First-principles data

Compound & System & Method & Remark & Result \\
\hline
single interstitial Y atom in a-Cu50Zr50 & relaxed from the largest voids, mean over sites & r2SCAN meta-GGA & not checked against measurements; a learned potential made the glass; some hops end in hardly any well & solution energy at the transition state of the lowest-barrier hop (bulk Y reference) 2.53 eV \\
an extra Sb atom in amorphous Ni50Ta50 & relaxed from the largest voids, mean over sites & RPBE on r²SCAN geometries & not checked against measurements; a learned potential made the glass; other atoms move most in some hops & solution energy at the transition state of the lowest-barrier hop (bulk Sb reference) 2.44 eV \\